Calculated properties

the dissociation of adsorbed Al(CH2CHCH2)Cl into adsorbed AlCl and CH2CHCH2 on the Al-terminated NiAl(100) surface was studied in r2SCAN+rVV10//rev-vdW-DF2 (remark: this method puts whole depositions too far uphill), where its reaction energy relative to isolated adsorbed species, without coadsorbate interactions equals -0.71 eV.
Within RPBE//r2SCAN+rVV10, the etch step HCl(g) → Cl (on 2 Ga) + H (on 1 O) (HCl splitting its H-Cl bond, starting over Ga and O) on uncovered (010) surface of beta-phase Ga2O3 (A_cell = 1.37 nm²) (remark: not checked against measurements; the surface is metastable, as it has a lower form) is found to have a product energy relative to the separated reactants of -1.81 eV and a reaction energy of the same dissociation, from separated reactants to the lowest product found (bonding may differ from the equation) of -1.91 eV.
The reaction SnH3* + H* → SnH2* + H2(g) (elimination from an adsorbed fragment; the group's H leaves with the other site's H) at neighbouring atoms of two dimers in one row (Ge-SnH3 and Ge-H) on Ge(001)-(2×1) with all other surface sites capped by H (in-plane supercell area 2.56 nm²) was studied in rev-vdW-DF2//r2SCAN+rVV10 (remark: not checked against measurements), where its ΔE_rxn (separated products) equals 0.28 eV, its reaction energy to the adsorbed products, before desorption equals 0.22 eV and its energy cost of desorbing the gaseous product from the surface equals 0.06 eV.
the reaction Rh(CO)* → Rh* + CO* on Rh(100) was studied in rev-vdW-DF2 (remark: this method puts whole depositions too far uphill), where its reaction energy relative to isolated adsorbed species, without coadsorbate interactions equals -0.11 eV.
H2O(ad) → OH(ad) + H(ad) on EtCp/Ir(211) (EtCp precoverage 1.6 × 10¹⁴ cm⁻²) (slab cell with a surface area of 1.82 nm²) was studied in optB88-vdW//rev-vdW-DF2 (remark: not checked against measurements), where its reaction energy relative to isolated adsorbed species, without coadsorbate interactions equals -0.73 eV.
the reaction ZrI2* → ZrI* + I* on Al-terminated D023-ZrAl3(110) was studied in RPBE//rev-vdW-DF2 (remark: this method puts whole depositions too far uphill), where its reaction energy relative to isolated adsorbed species, without coadsorbate interactions equals -0.04 eV.
The reaction GaCl3(g) → GaCl2* + Cl* (dissociative adsorption; GaCl2 goes to the Al rest atom and Cl to the Al adatom) at an adatom and the nearest rest atom (bare Al and bare Al) on clean AlN(0001)-(2×2) surface with Al adatoms (in-plane supercell area 1.00 nm²) was studied in RPBE//r2SCAN+rVV10 (remark: not checked against measurements; other bonds change too), where its reaction energy from separated reactants to product equals -3.59 eV.
The reaction Al(CH3)3(g) + H* → Al(CH3)2* + CH4(g) (exchange with a surface group; the molecule's C atom bonds to the surface group's H atom, and the rest of the molecule stays on the surface) at a surface In atom on InN(0001) with adsorbed H (H adatoms at 0.75 per surface atom, 1.30 nm² cell) was studied in RPBE//r2SCAN+rVV10 (remark: not checked against measurements; a carrier lies partly on the slab's underside; the product isn't quite the equation's), where its energy change from separated reactants to products still adsorbed on the surface equals -0.71 eV.